rutile germanium dioxide in P42/mnm, #136, Os substituting for Ge, charge +1, spin 3/2, about D2h symmetry, nucleus: O with 3 Ge at 1.88 to 1.90 Å, 3.92 Å from the atom with the most spin, mean of 8 alike by r2SCAN on HSE06 geometries (remark: the ground state is unsure) -> quadrupole coupling eQVzz/h of ¹⁷O 7.82 MHz, net spin on the atom (in its Voronoi cell) 0.004 electrons
hafnon (hafnium silicate), H in an interstitial position neighboring Y substituting for Hf, charge -1, spin 1/2, about C1 symmetry, nucleus: O with 1 Si at 1.64 Å and 2 Hf at 2.12 to 2.28 Å, 2.02 Å from the atom with the most spin by r2SCAN on HSE06 geometries (remark: this charge is never the stable one) -> quadrupole coupling eQVzz/h of ¹⁷O -2.55 MHz, net spin on the atom (in its Voronoi cell) 0.077 electrons
monoclinic zirconia in P21/c, #14, Ta substituting for Zr neighboring La substituting for Zr, charge +1, spin 1/2, about C1 symmetry, nucleus: O with 3 Zr at 2.06 to 2.16 Å, 2.79 Å from the atom with the most spin by DD-PBE0 on HSE06 geometries (remark: a lower, rearranged state exists; the sign means little, as η is near 1) -> quadrupole coupling eQVzz/h of ¹⁷O -0.59 MHz
θ-alumina, Al monovacancy neighboring Ga substituting for Al, charge -2, spin 1/2, on the Al site with 4 O at a mean 1.77 Å and the Al site with 4 O at a mean 1.77 Å, about C1 symmetry, nucleus: O with 4 Al at 1.80 to 2.07 Å, 2.62 Å from the atom with the most spin by r2SCAN on HSE06 geometries -> quadrupole coupling eQVzz/h of ¹⁷O -0.89 MHz, net spin on the atom (in its Voronoi cell) 0.036 electrons
HfZrO4 in Pc, Sc on Hf's site next to Ta on Hf's site, polar orthorhombic phase, Hf and Zr in alternate (001) planes, charge +1, spin 1/2, about C1 symmetry, nucleus: O with 1 Sc at 2.16 Å, 1 Hf at 2.25 Å and 1 Zr at 2.27 Å, with the most spin by r2SCAN on HSE06 geometries -> quadrupole coupling eQVzz/h of ¹⁷O -11.8 MHz, net spin on the atom (in its Voronoi cell) 0.703 electrons
monoclinic hafnium oxide, O monovacancy neighboring W substituting for Hf, charge -1, spin 3/2, on the O site with 3 Hf at a mean 2.08 Å, about C1 symmetry, nucleus: O with 3 Hf at 2.08 to 2.14 Å, 2.82 Å from the atom with the most spin by r2SCAN on HSE06 geometries -> quadrupole coupling eQVzz/h of ¹⁷O 1.58 MHz, net spin on the atom (in its Voronoi cell) 0.028 electrons
beta-gallium oxide, native O interstitial neighboring Zr substituting for Ga, charge 0, spin 1/2, on the Ga site with 6 O at a mean 2.00 Å, about C1 symmetry, nucleus: O with 3 Ga at 1.84 to 1.94 Å, 2.19 Å from the atom with the most spin by r2SCAN on HSE06 geometries (remark: this charge is never the stable one) -> quadrupole coupling eQVzz/h of ¹⁷O 4.19 MHz, net spin on the atom (in its Voronoi cell) 0.144 electrons
cubic Y2O3 in Ia-3, Al on Y's site, charge +2, spin 1, on the Y site with 6 O at a mean 2.28 Å, about C2 symmetry, nucleus: O with 3 Y at 2.24 to 2.34 Å, with the most spin, mean of 2 alike by r2SCAN on HSE06 geometries -> quadrupole coupling eQVzz/h of ¹⁷O -12.7 MHz, net spin on the atom (in its Voronoi cell) 0.716 electrons
rutile TiO2 in P42/mnm, Tc on Ti's site, charge -1, spin 1, about D2h symmetry, nucleus: O with 3 Ti at 1.93 to 1.99 Å, 5.39 Å from the atom with the most spin, mean of 4 alike by PBEsol on HSE06 geometries (remark: the sign means little, as η is near 1) -> quadrupole coupling eQVzz/h of ¹⁷O 0.99 MHz
α-quartz SiO2 in P3221, As on Si's site next to Sn on Si's site, charge 0, spin 1/2, about C1 symmetry, nucleus: O with 1 Si at 1.62 Å and 1 As at 1.79 Å, 1.79 Å from the atom with the most spin by r2SCAN on HSE06 geometries (remark: this charge is never the stable one) -> quadrupole coupling eQVzz/h of ¹⁷O -6.35 MHz, net spin on the atom (in its Voronoi cell) 0.192 electrons
magnesium oxide in Fm-3m, #225, Sc substituting for Mg neighboring Sc substituting for Mg, charge 0, spin 1, about D2h symmetry, nucleus: O with 5 Mg at 2.07 to 2.12 Å and 1 Sc at 2.25 Å, 2.25 Å from the atom with the most spin, mean of 4 alike by PBEsol on HSE06 geometries (remark: the sign means little, as η is near 1) -> quadrupole coupling eQVzz/h of ¹⁷O 0.21 MHz
rutile SnO2 in P42/mnm, Ru on Sn's site, charge +1, spin 3/2, about D2h symmetry, nucleus: O with 1 Ru at 1.98 Å and 2 Sn at 2.11 Å, 1.98 Å from the atom with the most spin, mean of 2 alike by r2SCAN on HSE06 geometries -> quadrupole coupling eQVzz/h of ¹⁷O 6.14 MHz, net spin on the atom (in its Voronoi cell) 0.103 electrons
tetragonal strontium titanate, Mo substituting for Ti, charge -1, spin 3/2, about C4h symmetry, nucleus: O with 1 Ti at 1.88 Å, 1 Mo at 2.02 Å and 4 Sr at 2.78 to 2.80 Å, 2.02 Å from the atom with the most spin, mean of 6 alike by r2SCAN on HSE06 geometries (remark: some of the distortion may be the host's own) -> quadrupole coupling eQVzz/h of ¹⁷O -1.06 MHz, net spin on the atom (in its Voronoi cell) 0.053 electrons